GGA-PBEsol predicts that Pd4Cu in I4/mmm has a DOS near EF (about ±0.2 eV) of 1.671 states/eV per atom.
GGA-PBEsol gives Cu₂In(0 0 1) surface in Cmcm, #63 (t_film = 6.4 Å) (remark: doubtful) a DOS near EF (about ±0.2 eV) of 0.501 states/eV per atom.
HISS+SOC gives MgAuZn₂(1 0 0) surface in I4/mmm, #139 (t_film = 8.1 Å) (remark: doubtful) a DOS near EF (about ±0.2 eV) of 0.258 states/eV per atom.
r²SCAN gives MgZrNi₂(0 1 0) surface in Amm2, #38 (t_film = 6.7 Å) a DOS near EF (about ±0.2 eV) of 0.883 states/eV per atom.
r²SCAN predicts that Ta₅Pt(1 0 0) surface in Cmmm, #65 (t_film = 10.0 Å) has a DOS near EF (about ±0.2 eV) of 0.920 states/eV per atom.
rev-vdW-DF2 gives the (001) surface of TaNbGe in Pnma (8.4 Å film) a DOS near EF (about ±0.2 eV) of 0.633 states/eV per atom.
MS-B86bl predicts that a (110) slab of HfZrCSi (~12 Å thick, indexed on the ordered crystal's axes) has a DOS near EF (about ±0.2 eV) of 0.217 states/eV per atom.
r2SCAN+SOC gives the (11-20) surface of TaWMo2P4 in P3m1 (8.1 Å film) a DOS near EF (about ±0.2 eV) of 0.733 states/eV per atom.
r2SCAN+D3(BJ) gives Ag₂Te₃ in Immm, #71 a DOS near EF (about ±0.2 eV) of 0.252 states/eV per atom.
optPBE-vdW gives IrNi₄ in I4/m, #87 a DOS near EF (about ±0.2 eV) of 1.754 states/eV per atom, a spin polarization around the Fermi energy of 0.26 % and a largest on-site spin moment of 0.206 Bohr magnetons.
r²SCAN gives Mg₃Sc₄Al(1 1 0) surface in P4/mmm, #123 (t_film = 4.9 Å) (remark: doubtful) a DOS near EF (about ±0.2 eV) of 1.178 states/eV per atom.
BEEF-vdW predicts that Sc₆ZnTe₂(101̄0) surface in P6̄2m, #189 (t_film = 13.3 Å) has a DOS near EF (about ±0.2 eV) of 1.297 states/eV per atom.